1. K₂CdGe₅S₁₂ (P1): r2SCAN+rVV10 ΔHf -0.67 eV per atom
2. Cs2LaReO6 (Fm-3m): r2SCAN+rVV10 ΔHf -2.44 eV per atom